Simulation summary

We ran harmonic transition-state theory on rev-vdW-DF2 on cyclo[CH(O)CHCHCHCHCH]* → C6H6* + O* on Ir(100) (remark: this method missed its lab check on barriers) and found that its log10 of the forward rate constant in s⁻¹ (200 °C) is 10.5, its log10 of the forward rate constant in s⁻¹ (300 °C) is 10.9, its log10 of the forward rate constant in s⁻¹ (400 °C) is 11.3 and its log10 of the backward rate constant in s⁻¹ (300 °C, per site at unit coverages) is 0.3.